Relaxed structures from a DFT study of Ni on Ga's site at the P core of the perfect 60° dislocation in GaP (F-43m)

They can include metastable forms and reference structures, such as a clean host or a free molecule. Learned potentials proposed many of the starting structures, and made any amorphous part.

The defect in the dipole's cell (Ga287NiP288, charge -1), relaxed in r2SCAN:
576
Lattice="18.2202 -18.9769 -0.8794 21.7806 18.9769 0.4988 0 0 15.4207" pbc="T T T"
P 23.842 -0.408 -0.207
P 22.12 -3.56 0.013
Ga 17.618 -2.761 -0.005
Ga 24.336 -2.748 0.017
P 20.066 -6.719 0.148
Ga 22.284 -5.927 0.133
P 15.466 -3.589 0.07
Ga 11.211 -2.847 0.127
P 19.853 -16.204 0.186
Ga 15.499 -15.422 0.238
Ga 22.137 -15.403 0.192
P 22.298 -13.032 0.22
Ga 24.572 -12.268 0.246
Ga 17.863 -12.248 0.241
P 17.905 -9.886 0.242
P 24.622 -9.872 0.222
Ga 20.121 -9.084 0.204
P 26.881 -6.64 0.199
Ga 15.639 -5.934 0.196
P 29.174 -3.284 0.174
P 15.65 -13.063 0.296
Ga 26.878 -9.063 0.265
Ga 29.137 -5.743 0.259
Ga 13.53 -9.134 0.354
P 13.485 -6.808 0.354
P 11.329 -9.899 0.477
Ga 31.638 -2.626 0.456
Ga 9.133 -6.067 0.565
P 38.911 -0.419 0.622
Ga 34.58 0.415 0.638
P 6.908 -6.748 0.677
P 9.13 -3.747 0.655
P 32.282 -0.314 0.662
Ga 4.993 -2.741 0.829
P 35.06 2.755 0.796
Ga 33.112 6.762 0.92
P 5.59 -0.422 1.005
Ga 1.184 0.426 1.005
Ga 30.891 3.802 0.967
P 30.888 6.103 1.024
Ga 7.948 0.349 1.061
P 8.503 2.664 1.11
Ga 28.679 9.903 1.119
P 28.729 3.026 1.169
Ga 10.955 3.344 1.235
P 10.88 5.797 1.235
Ga 26.495 6.828 1.219
P 13.134 9.089 1.243
P 26.467 9.156 1.223
P 24.338 5.955 1.319
Ga 13.128 6.663 1.294
P 19.871 9.077 1.336
Ga 15.389 9.877 1.309
Ga 22.087 9.884 1.31
P 22.148 12.248 1.332
P 15.455 12.269 1.307
Ga 17.725 13.035 1.348
Ga 24.362 13.073 1.293
P 13.778 -0.481 1.444
P 15.61 2.718 1.433
Ga 24.468 3.598 1.382
P 17.687 5.908 1.372
Ga 19.904 6.708 1.367
P 17.927 15.403 1.401
P 24.542 15.432 1.366
Ga 20.21 16.215 1.411
P 22.314 2.757 1.471
Ga 17.821 3.533 1.457
Ga 15.945 0.35 1.606
P 20.525 -0.417 1.704
P 27.156 -0.335 1.71
Ga 22.692 0.408 1.684
P 18.756 -3.568 1.944
Ga 20.943 -2.764 1.912
Ga 29.087 0.851 1.884
P 25.574 -3.505 1.987
Ga 14.341 -2.735 1.964
Ga 27.831 -2.639 2.029
Ga 18.785 -15.403 2.122
Ga 21.192 -12.24 2.148
P 21.243 -9.87 2.135
Ga 23.484 -9.083 2.14
P 16.744 -6.735 2.124
P 23.448 -6.703 2.077
Ga 18.935 -5.925 2.066
Ga 25.685 -5.887 2.104
P 16.543 -16.232 2.152
P 18.952 -13.039 2.161
Ga 14.592 -12.249 2.238
P 27.998 -9.906 2.214
Ga 16.807 -9.087 2.172
P 30.269 -6.609 2.217
Ga 12.359 -5.964 2.248
P 12.222 -3.622 2.152
P 14.617 -9.909 2.265
Ga 32.56 -5.882 2.349
Ga 10.225 -9.136 2.416
P 32.725 -3.498 2.391
P 10.203 -6.821 2.468
Ga 35.072 -2.752 2.454
Ga 5.852 -5.958 2.632
P 35.601 -0.419 2.557
Ga 37.879 0.401 2.557
Ga 31.357 0.669 2.627
P 5.953 -3.618 2.727
Ga 8.164 -2.944 2.656
Ga 34.085 3.633 2.744
P 34.169 5.965 2.825
P 2.246 -0.395 2.913
Ga 4.546 0.415 2.939
P 31.887 2.95 2.861
P 8.808 -0.689 2.994
P 5.019 2.758 2.991
Ga 7.368 3.484 3.037
Ga 29.796 6.843 2.974
P 29.775 9.157 3.024
Ga 27.651 3.781 3.111
P 7.469 5.88 3.06
P 27.597 6.095 3.132
Ga 9.755 6.639 3.14
P 12.18 2.622 3.23
P 14.303 5.891 3.248
Ga 23.227 6.737 3.249
P 16.52 9.08 3.246
P 23.186 9.095 3.23
Ga 12.011 9.932 3.15
Ga 25.378 9.923 3.164
P 25.419 12.266 3.203
Ga 12.676 0.256 3.334
P 25.573 2.806 3.316
Ga 14.412 3.498 3.321
P 21.034 5.923 3.299
Ga 16.541 6.697 3.286
Ga 18.759 9.868 3.263
P 18.828 12.24 3.273
Ga 21.068 13.044 3.269
P 21.272 15.408 3.327
Ga 23.519 16.246 3.309
P 18.995 2.749 3.409
Ga 21.183 3.559 3.383
P 17.171 -0.424 3.583
P 23.842 -0.406 3.65
Ga 19.347 0.393 3.586
Ga 25.985 0.474 3.592
Ga 17.603 -2.759 3.843
P 15.448 -3.593 3.907
P 22.12 -3.559 3.868
Ga 24.336 -2.747 3.872
P 19.86 -16.206 4.038
Ga 22.147 -15.411 4.043
P 20.066 -6.717 4.001
Ga 15.628 -5.937 4.044
Ga 22.284 -5.925 3.987
P 29.174 -3.285 4.029
Ga 15.497 -15.422 4.09
P 15.65 -13.063 4.148
P 22.302 -13.038 4.073
Ga 24.576 -12.276 4.101
Ga 17.862 -12.245 4.093
P 17.905 -9.884 4.094
P 24.625 -9.878 4.078
Ga 20.121 -9.082 4.058
Ga 26.879 -9.065 4.123
P 26.882 -6.642 4.056
Ga 29.137 -5.745 4.115
P 10.706 -0.65 4.123
Ga 13.515 -9.101 4.186
P 13.455 -6.764 4.165
Ga 11.205 -2.924 4.169
P 11.322 -9.885 4.322
Ga 31.636 -2.626 4.31
Ga 9.107 -6.115 4.43
P 6.887 -6.775 4.538
P 9.111 -3.825 4.544
P 38.924 -0.42 4.472
P 32.279 -0.314 4.515
Ga 34.576 0.415 4.49
P 35.059 2.754 4.649
Ga 5 -2.742 4.685
Ga 1.206 0.423 4.848
Ga 30.892 3.806 4.82
Ga 33.11 6.773 4.769
P 5.558 -0.426 4.879
Ga 7.908 0.323 4.907
P 30.888 6.108 4.876
P 8.504 2.648 4.974
P 28.73 3.029 5.023
Ga 28.666 9.886 4.975
Ga 10.935 3.328 5.116
P 10.885 5.782 5.09
Ga 26.49 6.821 5.074
P 13.134 9.089 5.1
P 26.457 9.146 5.079
Ga 24.367 13.074 5.147
Ga 24.465 3.595 5.237
P 17.693 5.915 5.228
P 24.332 5.95 5.174
Ga 13.131 6.663 5.154
Ga 19.91 6.712 5.223
P 19.875 9.08 5.19
Ga 15.391 9.878 5.165
Ga 22.091 9.886 5.165
P 22.152 12.25 5.187
P 15.455 12.27 5.163
Ga 17.727 13.036 5.203
P 24.549 15.43 5.219
P 15.622 2.729 5.293
P 22.31 2.755 5.325
Ga 17.835 3.542 5.315
P 17.93 15.404 5.256
Ga 20.215 16.216 5.264
P 13.863 -0.505 5.416
Ga 16.015 0.369 5.479
Ga 22.682 0.406 5.536
P 20.51 -0.418 5.554
P 27.158 -0.335 5.563
Ga 29.089 0.853 5.736
P 18.749 -3.569 5.79
P 25.576 -3.505 5.841
Ga 14.357 -2.804 5.834
Ga 20.938 -2.764 5.763
P 23.449 -6.703 5.929
Ga 18.93 -5.927 5.917
Ga 27.833 -2.639 5.884
P 16.542 -16.233 6.002
Ga 18.783 -15.402 5.969
P 18.952 -13.039 6.012
Ga 21.191 -12.239 5.997
P 21.243 -9.869 5.986
Ga 16.804 -9.089 6.023
Ga 23.484 -9.083 5.992
P 16.738 -6.736 5.973
Ga 25.686 -5.886 5.958
Ga 14.589 -12.241 6.082
P 14.608 -9.898 6.098
P 27.999 -9.916 6.07
P 30.268 -6.612 6.073
Ga 12.374 -6.038 6.127
P 12.264 -3.721 6.085
Ga 32.559 -5.883 6.204
P 32.723 -3.499 6.245
Ga 10.222 -9.155 6.277
P 10.2 -6.848 6.33
Ga 35.069 -2.752 6.305
P 35.597 -0.419 6.407
Ga 37.874 0.401 6.401
Ga 5.846 -5.963 6.492
Ga 8.155 -2.959 6.521
Ga 31.358 0.67 6.481
P 5.944 -3.623 6.59
Ga 34.085 3.635 6.596
P 31.887 2.951 6.713
P 34.168 5.969 6.674
P 2.235 -0.395 6.777
Ga 4.532 0.414 6.806
Ga 29.794 6.834 6.83
P 8.791 -0.698 6.887
P 5.018 2.755 6.85
Ga 7.371 3.472 6.9
P 7.47 5.871 6.919
P 29.77 9.146 6.88
Ga 27.649 3.776 6.966
P 27.594 6.09 6.987
Ga 9.757 6.625 7
Ga 12.01 9.93 7.008
Ga 25.375 9.92 7.021
P 12.176 2.612 7.099
P 14.303 5.887 7.107
Ga 16.542 6.695 7.143
Ga 23.226 6.735 7.105
P 16.52 9.079 7.102
P 23.184 9.093 7.086
Ga 18.76 9.867 7.117
P 18.829 12.239 7.128
P 25.414 12.262 7.061
Ga 21.069 13.044 7.123
Ga 12.642 0.251 7.249
P 25.571 2.803 7.171
Ga 14.415 3.494 7.185
Ga 21.185 3.558 7.24
P 21.034 5.922 7.156
P 21.274 15.407 7.182
Ga 23.522 16.245 7.163
P 18.996 2.748 7.268
Ga 25.983 0.472 7.444
P 17.177 -0.426 7.461
P 23.841 -0.407 7.5
Ga 19.356 0.393 7.451
P 22.12 -3.56 7.717
Ga 17.619 -2.766 7.702
Ga 24.336 -2.748 7.724
Ga 22.283 -5.927 7.839
P 15.469 -3.606 7.779
P 19.851 -16.203 7.889
Ga 15.498 -15.422 7.941
Ga 22.135 -15.399 7.891
P 22.297 -13.03 7.925
Ga 17.862 -12.249 7.945
P 17.904 -9.888 7.944
P 24.622 -9.874 7.93
Ga 20.12 -9.085 7.91
P 20.065 -6.72 7.852
P 26.882 -6.644 7.91
Ga 15.637 -5.954 7.906
P 29.174 -3.286 7.884
P 15.648 -13.062 7.995
Ga 24.571 -12.27 7.953
Ga 13.527 -9.139 8.047
Ga 26.88 -9.068 7.977
P 13.477 -6.813 8.032
Ga 29.137 -5.746 7.97
Ga 11.198 -2.956 8.037
P 10.687 -0.687 8.015
P 11.326 -9.903 8.178
Ga 31.637 -2.626 8.165
Ga 9.105 -6.133 8.289
P 38.9 -0.419 8.322
Ga 34.58 0.415 8.344
P 6.883 -6.785 8.395
P 9.102 -3.842 8.41
P 32.281 -0.313 8.37
Ga 4.992 -2.744 8.544
P 35.059 2.756 8.502
Ga 33.111 6.759 8.625
Ga 1.168 0.429 8.692
Ga 30.891 3.799 8.675
P 30.887 6.1 8.731
P 5.544 -0.427 8.751
Ga 7.909 0.305 8.81
P 8.499 2.634 8.848
Ga 28.664 9.877 8.831
P 28.729 3.023 8.877
Ga 26.489 6.817 8.929
P 26.455 9.141 8.935
Ga 10.929 3.304 9
P 10.885 5.765 8.954
P 24.331 5.948 9.03
Ga 13.128 6.656 9.015
P 13.132 9.084 8.956
P 19.871 9.077 9.046
Ga 15.388 9.875 9.021
Ga 22.087 9.883 9.02
P 22.147 12.247 9.043
P 15.453 12.267 9.018
Ga 24.361 13.07 9.003
Ga 24.465 3.594 9.093
P 17.688 5.909 9.086
Ga 19.906 6.708 9.079
Ga 17.723 13.034 9.057
P 17.923 15.402 9.108
P 24.543 15.427 9.078
Ga 20.205 16.214 9.114
P 15.614 2.719 9.156
P 22.311 2.754 9.182
Ga 17.831 3.535 9.174
P 13.826 -0.515 9.321
P 20.523 -0.421 9.411
P 27.156 -0.337 9.418
Ga 15.996 0.357 9.354
Ga 22.691 0.405 9.391
P 18.764 -3.574 9.646
Ga 20.949 -2.767 9.618
Ga 29.088 0.848 9.593
P 25.574 -3.506 9.695
Ga 14.37 -2.814 9.701
Ga 27.831 -2.64 9.738
Ga 18.782 -15.403 9.827
P 21.24 -9.869 9.842
Ga 23.482 -9.083 9.846
P 16.749 -6.748 9.83
P 23.447 -6.703 9.784
Ga 18.938 -5.932 9.773
Ga 25.684 -5.887 9.812
P 16.54 -16.23 9.858
P 18.949 -13.039 9.868
Ga 14.594 -12.258 9.94
Ga 21.189 -12.24 9.854
P 27.998 -9.917 9.924
Ga 16.81 -9.1 9.878
P 30.268 -6.613 9.928
P 12.287 -3.77 9.918
P 14.618 -9.92 9.959
Ga 12.383 -6.086 9.978
Ga 10.224 -9.176 10.131
Ga 32.559 -5.884 10.06
P 32.723 -3.499 10.101
P 10.201 -6.87 10.185
Ga 35.07 -2.752 10.162
Ga 5.844 -5.973 10.346
P 35.598 -0.419 10.265
Ga 37.875 0.402 10.263
Ga 31.359 0.668 10.337
P 5.941 -3.631 10.447
Ga 8.158 -2.986 10.392
Ga 34.085 3.63 10.453
P 34.169 5.962 10.532
P 2.183 -0.393 10.617
Ga 4.448 0.436 10.623
P 31.887 2.948 10.57
P 4.997 2.764 10.696
Ga 29.793 6.825 10.685
P 29.769 9.136 10.734
P 8.772 -0.724 10.846
Ga 7.351 3.49 10.752
Ga 27.65 3.771 10.821
P 7.461 5.883 10.769
P 27.593 6.084 10.842
Ga 9.754 6.622 10.857
P 23.181 9.091 10.941
Ga 12.009 9.927 10.864
Ga 25.372 9.916 10.876
P 25.41 12.259 10.916
P 12.165 2.584 10.993
P 25.571 2.801 11.026
P 14.295 5.878 10.966
P 21.032 5.921 11.012
Ga 16.535 6.688 11.001
Ga 23.224 6.733 10.96
P 16.515 9.073 10.957
Ga 18.755 9.863 10.973
P 18.822 12.235 10.983
Ga 21.061 13.04 10.977
P 21.256 15.404 11.034
Ga 23.496 16.243 11.009
P 18.995 2.747 11.125
Ga 14.408 3.483 11.055
Ga 21.183 3.557 11.096
P 17.192 -0.43 11.313
Ga 12.769 0.26 11.27
Ga 19.363 0.392 11.301
Ga 25.985 0.47 11.301
P 23.843 -0.409 11.357
P 15.49 -3.618 11.628
P 22.121 -3.561 11.577
Ga 17.632 -2.767 11.553
Ga 24.337 -2.749 11.581
P 19.85 -16.204 11.749
P 20.067 -6.72 11.711
Ga 22.284 -5.927 11.697
P 29.173 -3.285 11.739
Ga 15.498 -15.423 11.801
Ga 22.133 -15.403 11.751
P 22.296 -13.032 11.783
Ga 24.569 -12.268 11.81
Ga 17.862 -12.249 11.805
P 17.904 -9.888 11.806
P 24.621 -9.872 11.785
Ga 20.12 -9.085 11.768
Ga 26.877 -9.064 11.829
P 26.88 -6.641 11.763
Ga 15.647 -5.962 11.759
Ga 29.136 -5.744 11.824
P 15.649 -13.064 11.859
Ga 13.533 -9.155 11.902
P 13.49 -6.833 11.887
Ga 11.239 -3.134 11.887
P 10.752 -0.84 11.919
P 11.327 -9.905 12.039
Ga 31.637 -2.626 12.021
Ga 9.102 -6.174 12.145
P 6.876 -6.8 12.249
P 38.907 -0.419 12.186
P 32.28 -0.313 12.227
Ga 34.579 0.415 12.202
P 9.097 -3.886 12.268
Ga 4.957 -2.749 12.379
P 35.06 2.754 12.36
Ga 30.891 3.799 12.532
Ga 33.111 6.757 12.483
P 5.428 -0.409 12.554
Ga 1.179 0.428 12.567
Ga 7.686 0.361 12.612
P 30.887 6.099 12.589
P 8.456 2.639 12.684
P 28.729 3.023 12.734
Ga 28.66 9.863 12.684
P 10.874 5.761 12.809
Ga 26.487 6.811 12.784
P 13.13 9.079 12.811
P 26.45 9.135 12.789
Ga 10.942 3.296 12.916
Ga 24.464 3.591 12.948
P 17.688 5.909 12.941
P 24.33 5.945 12.885
Ga 13.119 6.648 12.876
Ga 19.905 6.708 12.935
P 19.87 9.076 12.901
Ga 15.385 9.871 12.877
Ga 22.085 9.882 12.876
P 22.142 12.245 12.897
P 15.452 12.265 12.874
Ga 17.722 13.033 12.914
Ga 24.354 13.069 12.856
P 24.516 15.427 12.924
P 15.613 2.718 13.016
P 22.31 2.752 13.037
Ga 17.824 3.537 13.03
P 17.924 15.402 12.966
Ga 20.207 16.215 12.975
Ga 16.015 0.357 13.207
Ga 22.689 0.404 13.247
P 13.864 -0.465 13.282
P 20.521 -0.42 13.268
P 27.157 -0.337 13.275
P 18.759 -3.571 13.509
Ga 14.398 -2.764 13.522
Ga 20.945 -2.766 13.477
Ga 29.088 0.849 13.455
P 23.447 -6.702 13.641
Ga 18.936 -5.928 13.631
P 25.574 -3.506 13.552
Ga 27.832 -2.64 13.594
P 16.541 -16.231 13.717
Ga 18.783 -15.403 13.687
P 18.95 -13.039 13.726
Ga 21.19 -12.24 13.712
P 21.242 -9.869 13.7
Ga 16.808 -9.093 13.739
Ga 23.483 -9.082 13.703
P 16.746 -6.741 13.694
Ga 25.684 -5.887 13.668
Ga 14.593 -12.251 13.803
P 14.615 -9.911 13.828
P 27.996 -9.906 13.776
P 30.267 -6.61 13.782
Ga 12.408 -6.119 13.842
P 12.359 -3.815 13.771
Ga 32.559 -5.883 13.915
Ga 10.225 -9.17 13.994
P 10.213 -6.862 14.046
P 32.723 -3.498 13.957
Ga 35.07 -2.752 14.019
P 35.598 -0.419 14.122
Ga 37.875 0.401 14.122
Ga 5.827 -5.988 14.195
Ga 8.074 -2.995 14.197
Ga 31.36 0.668 14.195
P 5.882 -3.651 14.282
P 10.746 -0.68 14.299
Ga 34.086 3.631 14.31
P 31.887 2.949 14.427
P 34.17 5.963 14.391
P 8.576 -0.698 14.475
P 2.215 -0.394 14.492
Ga 4.498 0.43 14.529
Ga 29.793 6.83 14.542
P 5.001 2.765 14.56
Ga 7.349 3.492 14.603
P 7.463 5.886 14.626
P 29.771 9.142 14.592
Ga 27.65 3.775 14.677
P 27.594 6.088 14.698
Ga 9.753 6.639 14.706
Ga 12.01 9.932 14.716
Ga 25.369 9.911 14.731
P 12.135 2.436 14.841
P 14.283 5.847 14.817
Ga 23.224 6.732 14.816
P 16.512 9.065 14.812
P 23.179 9.088 14.797
Ga 18.752 9.86 14.828
P 18.823 12.234 14.839
P 25.398 12.25 14.769
Ga 21.063 13.04 14.835
P 25.572 2.803 14.882
Ga 14.335 3.423 14.9
Ga 21.184 3.558 14.95
P 21.033 5.92 14.866
Ga 16.52 6.674 14.854
P 21.264 15.405 14.894
Ga 23.508 16.244 14.876
Ni 12.577 0.211 14.978
P 18.997 2.748 14.978
P 17.198 -0.425 15.173
Ga 19.365 0.394 15.163
Ga 25.984 0.471 15.157
